{"formula": "quartz (O2Si)", "sg": "P3_221", "case": "boron–phosphorus defect pair (B(Si)–P(Si)), total magnetic moment 1 μB for q = -1 and 0 μB for q = -2, metastable configuration at q = -2", "xc": "DD-r²SCAN + one-dimensional multiphonon theory with HSE06 coupling", "remark": "one charge is never the lowest (negative U); the pair isn't bound at some charges; one vibration describes it poorly; the repulsion is overstated; such values missed their lab check badly, and real capture can be far faster", "direct NMP electron capture cross section, 300 K, charge state -1 [cm²]": 1.1e-18}
{"formula": "zinc-blende GaAs", "sg": "F-43m", "case": "Sb on Ga's site, net spin 0 μB at charge +2 and 1 μB at charge +1", "xc": "DD-r²SCAN + one-dimensional multiphonon theory with HSE06 coupling", "remark": "from an extrapolated curve; other routes probably dominate; such values missed their lab check badly, and real capture can be far faster", "direct NMP electron capture cross section, 300 K, charge state +2 [cm²]": 2.5e-17}